DFT results

orthorhombic IrSi (iridium monosilicide) (space group Pnma, #62), one He atom captured by the Si monovacancy, He with 6 Ir and 2 Si neighbors
functional: PBEsol on rescaled r2SCAN geometries
remark: not checked against measurements
ZPE-uncorrected E_bind(He_i–vacancy) with attraction taken as positive: 1.68 eV
He–vacancy binding energy (relative to interstitial He, positive for attraction, with r2SCAN ZPE correction): 1.75 eV